DFT results

Compound, Case, Theory, Remark, NQCC C_Q for ¹⁷O [MHz]
amorphous InGaZnO4 (cooled at 270 K/ps), "O atom (bonded to 2 In and 1 Zn; to 2 In and 2 Zn without the defect; 3.79 Å from the defect) at an O vacancy (charge 0; the missing O was bonded to 1 In, 1 Ga and 2 Zn; nearest metals Zn at 1.7 Å, Zn at 1.7 Å, Ga at 1.7 Å, In at 2.4 Å and In at 3.4 Å)", LAK on r²SCAN geometries, such values missed their lab check; a learned potential made the glass; includes a lasting rearrangement of the glass, 4.81